Y3MgPd3 in Cmcm by DFT-r2SCAN => mean Bader effective charge Q_B of Y 1.61 e, mean Bader effective charge Q_B of Mg 1.35 e, mean Bader effective charge Q_B of Pd -2.06 e
Ag₂Mg₂F₇ in Fd3̄m, no. 227 by DFT-r2SCAN => mean Bader effective charge Q_B of Ag 1.09 e, mean Bader effective charge Q_B of Mg 1.79 e, mean Bader effective charge Q_B of F -0.82 e
Sr₅Rh₃ in P6₃/mcm, no. 193 by DFT-r2SCAN => mean Bader effective charge Q_B of Sr 1.16 e, mean Bader effective charge Q_B of Rh -1.94 e
InTi₃S₆ in P3̄m1, no. 164 by r²SCAN+rVV10 => mean Bader effective charge Q_B of In 0.46 e, mean Bader effective charge Q_B of Ti 1.83 e, mean Bader effective charge Q_B of S -0.99 e
NdPdScTe₃ in P2₁/m, no. 11 by r²SCAN+rVV10 => mean Bader effective charge Q_B of Nd 1.68 e, mean Bader effective charge Q_B of Pd -0.42 e, mean Bader effective charge Q_B of Sc 1.65 e, mean Bader effective charge Q_B of Te -0.97 e
Ba2AuGe3 in Fmmm by DFT-r2SCAN => mean Bader effective charge Q_B of Ba 1.29 e, mean Bader effective charge Q_B of Au -0.90 e, mean Bader effective charge Q_B of Ge -0.56 e
MgNbRu₂ in Fm3̄m, no. 225 by DFT-r2SCAN => mean Bader effective charge Q_B of Mg 1.59 e, mean Bader effective charge Q_B of Nb 1.16 e, mean Bader effective charge Q_B of Ru -1.37 e
HfCu₂Zn₂ in Pmmn, no. 59 by DFT-r2SCAN => mean Bader effective charge Q_B of Hf 1.39 e, mean Bader effective charge Q_B of Cu -0.49 e, mean Bader effective charge Q_B of Zn -0.21 e
K₅ClF₄ in R3̄m, no. 166 by DFT-r2SCAN => mean Bader effective charge Q_B of K 0.87 e, mean Bader effective charge Q_B of Cl -0.83 e, mean Bader effective charge Q_B of F -0.87 e
LaRhAl₂ in Cmcm, no. 63 by DFT-r2SCAN => mean Bader effective charge Q_B of La 1.36 e, mean Bader effective charge Q_B of Rh -3.34 e, mean Bader effective charge Q_B of Al 0.99 e
Y₂TaPt₉ in P4/mmm, no. 123 by DFT-r2SCAN => mean Bader effective charge Q_B of Y 1.80 e, mean Bader effective charge Q_B of Ta 1.88 e, mean Bader effective charge Q_B of Pt -0.61 e
VNi₄Zn₃ in P4/mmm, no. 123 by DFT-r2SCAN => mean Bader effective charge Q_B of V 0.89 e, mean Bader effective charge Q_B of Ni -0.38 e, mean Bader effective charge Q_B of Zn 0.21 e